Calculated properties

Q: What does one-shot HSE06 on r2SCAN+rVV10 orbitals and geometries give for an m-HfO₂ (-111) slab in vacuum (P21/c, 6 cation layers) (bare, doped with 2 Nd for Hf and 1 O vacancy per 44 Å² cell, dopants in the outermost cation layer) (remark: not checked against measurements)?
A: The solution energy (taking up hexagonal Nd2O3 and giving off monoclinic HfO2) is -0.554 eV per Nd.